crystal & space group & case & method & remark & result \\
\hline
Cu$_{3}$AsS$_{4}$ & P$\bar{4}$3m, cubic & +2% uniaxial strain along [110] & PET-OMat-S (machine-learned potential) & without LO-TO splitting & maximum zone-center phonon frequency (no LO-TO splitting) 310 cm⁻¹ \\
Na$_{2}$SrGeCl$_{6}$ & R3, rhombohedral & - & PBEsol & doubtful & hole effective mass (harmonic mean over directions) 3.200 m0 \\
Y$_{4}$AsBiSb$_{2}$ & Cmmm, orthorhombic & -1.2% biaxial strain in the (001) plane & r²SCAN & - & lattice parameter a 8.605 Å; unit-cell parameter b 12.14 Å; cell parameter along the c axis 4.364 Å; D$_{calc}$ 6.435 g/cm3; mean NN distance 2.997 Å; distance from bismuth to the closest atom in its first coordination shell 3.131 Å \\
SrCaI3Br & C2/m & - & r2SCAN+D3(BJ) & - & average distance between I and its 3 nearest neighbours 3.200 Å; average distance between Br and its 3 nearest neighbours 3.003 Å \\
Ca3Sb2S4Te2 & R-3m & -0.75% biaxial strain in the (0001) plane & rVV10 & - & lowest zone-center optical phonon frequency (negative if imaginary) 25.20 cm⁻¹ \\
Sr$_{3}$SnS$_{4}$ & Pmm2, orthorhombic & at 6 GPa & PBEsol & - & calculated energy band gap 0.34 eV \\
HfS & P6$_{3}$mc, hexagonal & - & LDA & - & formation energy per atom -1.19 eV/atom \\
TiIrGeSi & P4mm & - & vdW-DF2 & doubtful: it includes the strain energy of another functional's geometry & formation energy per atom -0.02 eV/atom \\
NaLiTlSb & R3m, rhombohedral & - & AM05 & doubtful: it relaxed to a cell whose proportions differ from the given one's by over 8% & atomic volume 28.1 Å³/atom \\
RhAg & Pm$\bar{3}$m, cubic & - & LDA+SOC & - & calculated energy band gap 0.00 eV \\
K$_{2}$AuBr$_{3}$Cl & Amm2, orthorhombic & - & N12 & - & calculated energy band gap 0.00 eV \\
PdCuPO & P4/nmm, tetragonal & - & r²SCAN & - & D$_{calc}$ 5.836 g/cm3; mean NN distance 2.166 Å; lattice parameter a 3.880 Å; cell parameter along the c axis 8.200 Å; ⟨d$_{NN}$⟩ (P site, 5-fold coordination) 2.362 Å \\